Within DFT (r2SCAN), O-substituted wurtzite Al₀.₆₇Sc₀.₃₃N (anion-site fraction 6.25%) with compensating cation vacancies (cation-site fraction 2.08%) (relaxed lattice parameters and positions (zero stress), one Al₃₁Sc₁₆N₄₅O₃ SQS, no configurational averaging) (remark: the same calculation in r2SCAN+rVV10 missed its lab check) is found to have a thickness coupling coefficient kt² of 18.2 %. the transition state in the aqueous cleavage of the Ge-H bond of GeH3-H by F⁻ (3 further explicit waters, etchant at 1 mol/L, direct path with no adduct; at this point: Ge-F forms, Ge-H breaks and H transfer) was studied in ωB97M-V/SMD//B3LYP-D4, where its Ge–H(leaving group) Wiberg bond index equals 0.23, its IAO net charge q(Ge) of the central atom equals 0.77 e, its IAO partial charge of the leaving hydrogen atom equals -0.24 e and its Wiberg bond order (WBO) of the forming germanium–fluorine bond equals 0.46.